Computed values

isolated Cr⁰–Pt⁰ atom pair, lowest electronic state found, relative to the separated-atom limit by scalar-relativistic LDA (remark: not checked against measurements; lacks spin-orbit coupling, which matters here) -> interaction energy (1 Å apart) 140.9 eV, interaction energy (1.1 Å apart) 84.26 eV, interaction energy (1.2 Å apart) 50.09 eV, interaction energy (1.3 Å apart) 28.87 eV, interaction energy (1.4 Å apart) 15.90 eV, interaction energy (1.5 Å apart) 7.877 eV